Computed values

At the r²SCAN+rVV10 level, a surface Ru atom (bonded to 6 Al and 4 Ru, and to C and S of the adsorbate; level with the adsorbate-free surface's top heavy atom) beside intact adsorbed COS on clean RuAl(110) surface (areal coverage of 1.00 per square nanometer) (remark: at best metastable, as a reacted form is lower) shows a shortest bond length Ru-Al of 2.55 Å, a longest bond length Ru-Al of 2.73 Å, a shortest bond length Ru-Ru of 2.96 Å, a longest bond length Ru-Ru of 3.00 Å, a bond length Ru-C (to the adsorbate) of 2.09 Å and a bond length Ru-S (to the adsorbate) of 2.41 Å.